According to PBE0-D3(BJ), the gas-phase reaction PtMe2(PMe3)2 → PtMe2(PMe3) + PMe3 has an interatomic distance from platinum to the phosphorus atom of the leaving ligand in the reactant of 2.267 Å, a total Mayer-Wiberg bond order to the leaving ligand of 0.52, a reciprocal of the compliance constant of the bond that breaks of 194 N/m, a Bader fragment charge of the leaving ligand before dissociation of 0.29 e and a bond snapping energy (electronic, unrelaxed fragments) of 230 kJ/mol.